DFT results

Q: What does r2SCAN meta-GGA give for Co3Sn7 [Im-3m]?
A: The net magnetic moment is 0.0 μB per atom.

Q: What does r2SCAN meta-GGA give for ErY₃Cu₄Ge₄ [P6₃mc, hexagonal] (remark: 4f moments left out)?
A: The net magnetic moment is 0.0 μB per atom.

Task: estimate the r2SCAN+U result for YNiCoO₄ [P1̄, triclinic].
Answer: net magnetic moment 0.1 μB per atom

Task: estimate the r2SCAN meta-GGA result for FePd₂Se₂ [Ibam, orthorhombic].
Answer: net magnetic moment 0.0 μB per atom

Task: estimate the r2SCAN+rVV10 result for Ga2Te [P4/nmm].
Answer: net magnetic moment 0.0 μB per atom

Q: What does r2SCAN meta-GGA give for ZrAuTl [P63/mmc]?
A: The net magnetic moment is 0.0 μB per atom.

Q: What does r2SCAN meta-GGA give for Bi2Pt2O7 [Fd-3m]?
A: The net magnetic moment is 0.0 μB per atom.

Task: estimate the r2SCAN meta-GGA result for YInN₂ [R3̄m, rhombohedral].
Answer: net magnetic moment 0.0 μB per atom